Calculated properties

wurtz-stannite CdAg2GeS4 by OFR2 (remark: doubtful: it includes the strain energy of another functional's geometry) → ΔE_f -0.41 eV per atom
ZrHf3MgN5 (Cm, No. 8) by MACE-MPA-0 (machine-learned potential) → ΔE_f -1.69 eV per atom
Zn5Ir2La5 (C2/m, No. 12) by r2SCAN → ΔE_f -0.48 eV per atom
sigma-dinickel diphosphate by PBEsol (remark: not the ground state) → ΔE_f -1.67 eV per atom
Cu4AuPd2 (Cmcm, No. 63) by LDA (remark: doubtful: it includes the strain energy of another functional's geometry) → ΔE_f -0.05 eV per atom
Cu2GeTe3 (copper germanium telluride) (Cmc2_1, No. 36) by MACE-MPA-0 (machine-learned potential) → ΔE_f -0.12 eV per atom; vs experiment: Cu2GeTe3 (phase not stated): formation enthalpy = -92 kJ/mol (298 K, EMF)
Y4AsTe3 (I4/mmm, No. 139) by HSE06 (remark: doubtful: it includes the strain energy of another functional's geometry) → ΔE_f -1.61 eV per atom
AlGaAu2Ba (I-4m2, No. 119) by PBEsol+D3 (remark: doubtful: it includes the strain energy of another functional's geometry) → ΔE_f -0.59 eV per atom
W3Se4STe (Cm, No. 8) by rev-vdW-DF2 → ΔE_f -0.52 eV per atom
ZrInAgTe3 (P2_1/m, No. 11) by HSE06 (remark: doubtful: it includes the strain energy of another functional's geometry) → ΔE_f -0.63 eV per atom
WPt5Zn4 (P4/mmm) by PBEsol → ΔE_f -0.50 eV per atom
Ga3AlMg2S4Se4 (P1, No. 1) by PBEsol → ΔE_f -0.90 eV per atom
NiY2Mg (P4/mmm, No. 123) by HSE06 → ΔE_f -0.25 eV per atom
AlCuZr (P-62m, No. 189) by r2SCAN → ΔE_f -0.48 eV per atom
SnNbTaO6 (Cm, No. 8) by SevenNet-l3i5 (machine-learned potential) → ΔE_f -2.36 eV per atom
Pt2B (Fddd, No. 70) by MS1 (remark: doubtful: it includes the strain energy of another functional's geometry) → ΔE_f -0.22 eV per atom
Pb3Ba (R-3m, No. 166) by PBEsol → ΔE_f -0.43 eV per atom; vs experiment: formation enthalpy = -176 kJ/mol
SrMgO2 (P3121) by LDA → ΔE_f -2.95 eV per atom
Cu3SbSe4 (I-42m, No. 121) by PET-OMAD-S (machine-learned potential) → ΔE_f -0.16 eV per atom; vs experiment: formation enthalpy = -178.6 kJ/mol (298 K, EMF)
Al4ScY3 (P4/mmm, No. 123) by PBEsol → ΔE_f -0.44 eV per atom
NiRu4 (Immm, No. 71) by r2SCAN → ΔE_f 0.12 eV per atom
Ag2Cr2SbS6 (C2/m, No. 12) by LDA (remark: doubtful: it includes the strain energy of another functional's geometry) → ΔE_f -0.44 eV per atom
Ir2Ru3Cu3 (P-3m1, No. 164) by PET-OMat-S (machine-learned potential) → ΔE_f 0.11 eV per atom
AgZnPd10 (C2/m, No. 12) by HSE06 → ΔE_f -0.18 eV per atom
SnGeSSe3 (Cm, No. 8) by rVV10 → ΔE_f -0.22 eV per atom
MgSi2O5 (Cmcm, No. 63) by r2SCAN+D3(BJ)-ATM → ΔE_f -2.85 eV per atom
Nb3ZrC3 (R3m, No. 160) by MACE-MPA-0 (machine-learned potential) → ΔE_f -0.56 eV per atom
Pd3AsSe (C2/m) by OFR2 (remark: doubtful: it includes the strain energy of another functional's geometry) → ΔE_f -0.26 eV per atom
Al2Ni2Se5 (P-3m1, No. 164), 2D slab, 1-layer slab by r2SCAN (remark: not the ground state; doubtful: it includes the strain energy of another functional's geometry) → ΔE_f -0.61 eV per atom
LiCu3Cl4 (I-42m) by HSE06 → ΔE_f -0.97 eV per atom
Re2Mo2S5TeSe2 (Pm, No. 6) by vdW-DF2 (remark: doubtful: it includes the strain energy of another functional's geometry) → ΔE_f -0.37 eV per atom
C15 V2Ta (Fd-3m, No. 227) by OFR2 (remark: doubtful: it includes the strain energy of another functional's geometry) → ΔE_f -0.11 eV per atom